TiBr3 adsorbed on Al-terminated γ-TiAl(110) was studied in r²SCAN+rVV10//rev-vdW-DF2 (remark: the same calculation in rev-vdW-DF2 missed its lab check on binding energies; the energy of spin polarization is rev-vdW-DF2's; the slab's lower magnetic state isn't used), where its harmonic free energy of adsorption at 10 Pa (200 °C) equals -1.38 eV, its harmonic free energy of adsorption at 10 Pa (300 °C) equals -1.11 eV and its harmonic free energy of adsorption at 10 Pa (400 °C) equals -0.83 eV.
Within rev-vdW-DF2, SiH3CH3* on Si-terminated C54-TiSi2(111) (remark: this method missed its lab check on binding energies) is found to have a harmonic free energy of adsorption at 10 Pa (200 °C) of 0.70 eV, a harmonic free energy of adsorption at 10 Pa (300 °C) of 0.93 eV and a harmonic free energy of adsorption at 10 Pa (400 °C) of 1.15 eV.
MoBr4 adsorbed on Si-terminated tetragonal MoSi2(112) was studied in r²SCAN+rVV10//rev-vdW-DF2 (remark: the same calculation in rev-vdW-DF2 missed its lab check on binding energies), where its harmonic free energy of adsorption at 10 Pa (200 °C) equals -1.59 eV, its harmonic free energy of adsorption at 10 Pa (300 °C) equals -1.30 eV and its harmonic free energy of adsorption at 10 Pa (400 °C) equals -1.02 eV.
Within rev-vdW-DF2, adsorbed C2H2 on Mo(110) (remark: this method missed its lab check on binding energies) is found to have a harmonic free energy of adsorption at 10 Pa (200 °C) of -2.88 eV, a harmonic free energy of adsorption at 10 Pa (300 °C) of -2.63 eV and a harmonic free energy of adsorption at 10 Pa (400 °C) of -2.37 eV.
CH2CCH2(ads) on Al-terminated CuAl2(001), θ phase was studied in RPBE//rev-vdW-DF2 (remark: the same calculation in rev-vdW-DF2 missed its lab check on binding energies), where its harmonic free energy of adsorption at 10 Pa (200 °C) equals -0.09 eV, its harmonic free energy of adsorption at 10 Pa (300 °C) equals 0.19 eV and its harmonic free energy of adsorption at 10 Pa (400 °C) equals 0.46 eV.
AlF2I on the mixed aluminum/rhodium-terminated RhAl (110) surface was studied in rev-vdW-DF2 (remark: this method missed its lab check on binding energies; a pose with a barely broken bond is lower; some starts fell apart, so it may be short-lived), where its harmonic free energy of adsorption at 10 Pa (200 °C) equals -0.66 eV, its harmonic free energy of adsorption at 10 Pa (300 °C) equals -0.38 eV and its harmonic free energy of adsorption at 10 Pa (400 °C) equals -0.11 eV.
BH2N(C(CH3)(NCH(CH3)2))(CH(CH3)2)/Cu(111) was studied in rev-vdW-DF2 (remark: this method missed its lab check on binding energies), where its harmonic free energy of adsorption at 10 Pa (200 °C) equals 0.49 eV, its harmonic free energy of adsorption at 10 Pa (300 °C) equals 0.82 eV and its harmonic free energy of adsorption at 10 Pa (400 °C) equals 1.14 eV.
Within r²SCAN+rVV10//rev-vdW-DF2, CH3NC(CH3)NCH2 on the mixed cobalt/silicon-terminated CoSi (100) surface (remark: the same calculation in rev-vdW-DF2 missed its lab check on binding energies; the slab's lower magnetic state isn't used) is found to have a harmonic free energy of adsorption at 10 Pa (200 °C) of -1.88 eV, a harmonic free energy of adsorption at 10 Pa (300 °C) of -1.57 eV and a harmonic free energy of adsorption at 10 Pa (400 °C) of -1.27 eV.